First-principles data

Compound; Symmetry; Functional; Result
Hf6CN3; Pm; DFT (r2SCAN); "density 13.27 g/cm³; energy above competing phases 2 meV/atom; cohesive energy 7.46 eV/atom; states at Fermi level 0.38 per eV per atom"
Ba4Si4C3; P21; DFT (r2SCAN); "density 4.03 g/cm³; energy above competing phases 157 meV/atom; cohesive energy 4.76 eV/atom"